Simulation summary

When the removal of one surface atom as GeCl(g) on Ge(100)-(2×1), with one OH and one H on each dimer, and every OH on the same side of the row, after replacing 3.1 OH per nm² by Cl (1.28 nm² cell) is calculated with RPBE//r²SCAN+rVV10 (remark: not checked against measurements; an upper bound), the energy of removal at the most favourable site found, using surface ligands where any are needed is 3.67 eV.
We ran r²SCAN with half a core hole on an O atom (neighbours Ga at 1.86 Å (which has 4 O), Ga at 1.86 Å (5 O), Zn at 1.93 Å (4 O)) in amorphous InGaZnO₄ generated with a cooling rate of 3 K/ps (pristine, quenched model 6, 1 eV broadening, energies calibrated against the measured ZnO peak) (remark: not checked against measurements; a learned potential made the glass) and found that its O K-edge σ_abs at peak 1 of 3 is 1.16 Mb, its O K-edge absorption cross section at the 2nd of 3 peaks is 1.33 Mb and its absolute height of the 3rd of 3 oxygen K-edge absorption peaks is 0.70 Mb.